DFT results

We ran DFT (r2SCAN) on CdTe (F-43m) with Cu replacing 3.12% of the Cd atoms (4.5×10²⁰ cm⁻³) (neutral dopant repeated periodically, cell clamped at the dopant-free r2SCAN+rVV10 lattice, SO coupling ignored) (remark: the same calculation in HSE06 missed its lab check; the mass is rough, as the band is strongly mixed) and found that its hole optical effective mass is 0.677 m_e and its ħω_p is 0.959 eV. We ran TASK on r2SCAN geometries on AlAs (F-43m) with C on 6.25% of the As sites (1.4×10²¹ cm⁻³) (periodic array of neutral dopants, at the undoped r2SCAN lattice, no spin-orbit coupling) (remark: the same calculation in HSE06 missed its lab check) and found that its hole optical effective mass is 0.577 m_e and its ħω_p is 1.81 eV. We ran TASK on r2SCAN+rVV10 geometries on HfS2 (P-3m1) with 5.56% of the S sites occupied by N (1.7×10²¹ cm⁻³) (layered bulk, periodic dopants (q = 0), undoped r2SCAN+rVV10 cell, w/o SOC) (remark: the same calculation in HSE06 missed its lab check) and found that its hole optical effective mass is 1.11 m_e and its ħω_p is 1.43 eV. We ran DFT (r2SCAN) on BN in the cubic F-43m structure with 3.12% of the B atoms replaced by Be (2.7×10²¹ cm⁻³) (periodic charge-neutral doping, pristine r2SCAN lattice constants, SOC not included) (remark: the same calculation in HSE06 missed its lab check) and found that its hole optical effective mass is 0.763 m_e and its ħω_p is 2.19 eV. When P-doped 2H-WSe2 (P63/mmc) with 1% of Se sites substituted (3.2×10²⁰ cm⁻³) (layered bulk, periodic dopants (q = 0), undoped r2SCAN+rVV10 cell, w/o SOC) is calculated with r2SCAN on r2SCAN+rVV10 geometries (remark: the same calculation in HSE06 missed its lab check; the mass is rough, as the band is strongly mixed; the sampled k-points may miss some valleys), the hole optical effective mass is 0.960 m_e and the ħω_p is 0.681 eV. When the F-43m phase of BAs with Mg-for-B substitution at 3.12% of the B positions (doping level 1.1×10²¹ cm⁻³) (periodic charge-neutral doping, pristine r2SCAN lattice constants, SOC not included) is calculated with LAK on r2SCAN geometries (remark: the same calculation in HSE06 missed its lab check; the mass is rough, as the band is strongly mixed), the hole optical effective mass is 0.417 m_e and the ħω_p is 1.94 eV. We ran DFT (r2SCAN) on the F-43m phase of GaP with Si-for-P substitution at 6.25% of the P positions (doping level 1.5×10²¹ cm⁻³) (periodic charge-neutral doping, pristine r2SCAN lattice constants, SOC not included) (remark: the same calculation in HSE06 missed its lab check; the mass is rough, as the band is strongly mixed) and found that its hole optical effective mass is 0.473 m_e and its ħω_p is 2.12 eV. We ran LAK on r2SCAN geometries on the F-43m phase of BAs with Ge-for-As substitution at 3.12% of the As positions (doping level 1.1×10²¹ cm⁻³) (periodic charge-neutral doping, pristine r2SCAN lattice constants, SOC not included) (remark: the same calculation in HSE06 missed its lab check) and found that its hole optical effective mass is 0.363 m_e and its ħω_p is 2.08 eV.